LDA gives chalcopyrite AGSe a ΔH_f of -0.40 eV/atom. Experiment gives it a formation enthalpy of -239.4 kJ/mol, or -0.6203 eV/atom (298 K, EMF). HSE06 predicts that Sc4P3N in Pm-3m (remark: doubtful: the cell and its end members may not have kept one structure) has an energy of mixing ΔE_mix (reference states: ScN and ScP, both in space group Fm-3m) of 295.9 meV per atom.